DFT results

PBEsol predicts that GaY2ScN4 (R-3m) has a volume of 12.3 Å³ per atom.
LAK predicts that Al5W (P6_322) has a volume of 15.1 Å³ per atom.
PBE predicts that GaBIn2P4 (P-4m2) (2 + 2 superlattice) has a volume of 20.8 Å³ per atom.
PBE predicts that NiPdGe2 (Pmc2_1) has a volume of 15.2 Å³ per atom.